First-principles data

Sc2Si4O11 (space group P-1) / r2SCAN+D3(BJ) / ρ_calc: 2.588 g cm⁻³ / mean NN distance: 1.663 Å / cell length a: 5.286 Å / lattice parameter b: 5.289 Å / c-axis lattice parameter: 9.842 Å / mean bond length between the Sc site and its 5 nearest neighbours: 2.004 Å